Formula & Symmetry & Case & Functional & net spin moment [μB per atom] \\
\hline
CsErS2 & R-3m & -1.2% biaxial strain in the (0001) plane & PBEsol+SOC & 0.7 \\
Pb2RuBaO6 & R-3 & using the CaRuPb2O6 cell parameters & AM05+SOC & 0.1 \\
Rb2VMnF6 & Fm-3m & - & PBEsol & 0.2 \\
NiLiMg2 & P4/mmm & using the Mg2PdNi cell parameters & HISS & 0.0 \\